Computed values

| Compound | Symmetry | System | Functional | Remark | WF [eV] |
|---|---|---|---|---|---|
| Mn2IrSi | F-43m | (110) surface, 4.1 Å film | HISS | - | 4.1 |
| AlCu8 | - | (100)-oriented film, ≈8-Å-thick layer, film plane {110} in the underlying cubic frame, outermost Cu exchanged for Ag | LDA | doubtful | 4.7 |
| pyrite-type LiO2(001) surface | - | d_slab = 7.2 Å | HSE06 | - | 5.6 |
| CaRuSn(100) surface | P4/nmm | d_slab = 6.8 Å | TASK | - | 3.2 |
| AsCZr3(110) surface | Cmcm | d_slab = 10.0 Å | PBEsol | - | 3.4 |
| YCoAl2 | Cmcm | (001) surface, 14.0 Å film | WC | - | 3.8 |
| HfSbTe4 | C2/m | nanosheet, 1L nanosheet | LDA | doubtful | 5.4 |
| Ge2ScY(010) surface | Pmc21 | d_slab = 11.1 Å | HSE12 | - | 3.5 |
| Hf8Sn(100) surface | I4/mmm | d_slab = 14.2 Å | PBEsol | - | 3.6 |
| Ru2Si2Zr(100) surface | I4/mmm | d_slab = 6.1 Å | r²SCAN | - | 4.6 |
| VIr2Al8 | Immm | (001) surface, 5.5 Å film | HSE06 | - | 4.5 |
| In2O7V2(110) surface | C2/m | d_slab = 5.1 Å | r²SCAN | doubtful | 5.1 |
| AlGaHf(100) surface | P4/nmm | d_slab = 7.7 Å | LDA | - | 4.4 |
| AgNiPt2 | - | (11-20)-oriented film, approx. thickness 8 Å, Au instead of the outermost Ag | r²SCAN | - | 4.9 |
| AlPd2Y2(101) surface | P4/mbm | d_slab = 11.7 Å | r²SCAN | - | 3.2 |
| MoCr4 | I4/m | (100) surface, 6.5 Å film | r²SCAN | - | 4.5 |
| Pt4S3Se5 | - | bismuth substituting for platinum (Bi_Pt) (site 4 of 4) in a sheet, with 12.5% bismuth | HSE06 | doubtful: a missing or small moment may come from starting with too little spin, or none | 5.1 |
| NiRuSi2Sr(100) surface | I-4m2 | d_slab = 6.0 Å | HSE06 | - | 3.8 |
| Au5CuSn6(11-20) surface | P-31m | d_slab = 7.4 Å | r²SCAN | - | 4.3 |
| AuLa2Ni2(110) surface | Cmmm | d_slab = 11.3 Å | PBEsol | - | 2.7 |
| IrO3Sr2(100) surface | Immm | d_slab = 5.5 Å | r²SCAN | doubtful | 3.3 |
| CaPtCuGa2 | I-4m2 | (100) surface, 6.2 Å film | PBEsol | - | 3.7 |
| VWGeSi3 | P4mm | (110) surface, 9.0 Å film | HSE06 | - | 4.2 |
| Co5Cu(11-20) surface | P-6m2 | d_slab = 4.9 Å | HSE06 | doubtful: the run may have ended in a false, metastable or unconverged electronic or spin state | 4.3 |